[PBEsol on HSE06 geometries] amorphous Al₂O₃ film on amorphous In₃GaZn₂O₈, O vacancy with added N (charge +3; spin moment 2 μB; 1.1 Å into the amorphous In3GaZn2O8 from the interface; nearest its centre are N at 0.0 Å, O at 1.2 Å and Al at 1.9 Å) in a stack (remark: atoms' shifts narrowly missed their lab check; one small model of the interface; includes a wider rearrangement of the stack; atoms move off their sites): defect-induced chemical shift of the oxygen 1s binding energy (initial state, one atom, 2nd highest value among 3 environments at 3.0 Å from the defect centre) = 0.83 eV, defect-induced initial-state O 1s binding-energy shift for one atom 3.0 Å from the defect center (highest value among 3 site types at that distance) = 2.06 eV, defect-induced initial-state Ga 2p core-level shift for one atom 3.0 Å from the defect center = 0.66 eV, defect-induced initial-state O 1s core-level shift for one atom 3.2 Å from the defect center = 0.74 eV, mean initial-state O 1s core-level shift (CLS) in binding energy due to the defect for 2 atoms at 3.5 Å from its centre (lower in value of 2 inequivalent sets there) = 0.32 eV, defect-induced O 1s BE shift without final-state effects (one atom 3.5 Å from the defect center, higher signed value of the 2 site types there) = 0.48 eV
[PBEsol on HSE06 geometries] a-Al₂O₃ on (2̄01)-oriented β-Ga₂O₃, interstitial H (charge +1; 0.1 Å into the amorphous Al2O3 from the interface; nearest its centre are H at 0.0 Å, O at 1.0 Å and O at 2.1 Å) in a stack (remark: atoms' shifts narrowly missed their lab check; one small model of the interface; the glass has partly ordered): initial-state ΔBE(O 1s) due to the defect (single atom, lower ΔBE of 2 site types 3.5 Å from defect center) = 0.33 eV, defect-induced O 1s BE shift without final-state effects (one atom 3.5 Å from the defect center, higher signed value of the 2 site types there) = 0.43 eV, defect-induced initial-state Al 2p core-level shift for one atom 3.5 Å from the defect center = 0.46 eV, defect-induced initial-state O 1s core-level shift for one atom 3.6 Å from the defect center = 0.43 eV
[PBEsol on HSE06 geometries] amorphous ZrO₂ film on amorphous Al₂O₃, O vacancy (charge 0; 3.0 Å into the amorphous Al2O3 from the interface; nearest its centre are Al at 1.6 Å, Al at 1.8 Å and Al at 2.1 Å) in a stack (remark: atoms' shifts narrowly missed their lab check; one small model of the interface): defect-induced initial-state O 1s core-level shift for one atom 3.3 Å from the defect center = -0.17 eV, defect-induced initial-state Al 2p core-level shift for one atom 3.3 Å from the defect center = 0.04 eV, defect-induced initial-state O 1s core-level shift for one atom 3.4 Å from the defect center = 0.00 eV, defect-induced initial-state Al 2p core-level shift for one atom 3.4 Å from the defect center = 0.02 eV
[PBEsol on HSE06 geometries] SiO₂/GaN(11̄00), N vacancy (charge +1; 0.6 Å into the GaN from the interface; nearest its centre are O at 0.1 Å, Si at 1.8 Å and Ga at 2.1 Å) in a stack (remark: atoms' shifts narrowly missed their lab check; one small model of the interface; atoms move off their sites): defect-induced initial-state O 1s core-level shift for one atom 2.9 Å from the defect center = 0.69 eV, defect-induced initial-state Ga 2p core-level shift for one atom 3.0 Å from the defect center = 0.96 eV, defect-induced initial-state N 1s core-level shift for one atom 3.1 Å from the defect center = 0.55 eV, mean initial-state N 1s core-level shift (CLS) in binding energy due to the defect for 2 atoms at 3.2 Å from its centre (lower in value of 2 inequivalent sets there) = 0.55 eV, mean defect-induced chemical shift of the nitrogen 1s binding energy (initial state, 2 atoms, higher-valued of 2 environments at 3.2 Å from the defect centre) = 0.64 eV, mean initial-state N 1s core-level shift (CLS) in binding energy due to the defect for 2 atoms at 3.3 Å from its centre (lower in value of 2 inequivalent sets there) = 0.56 eV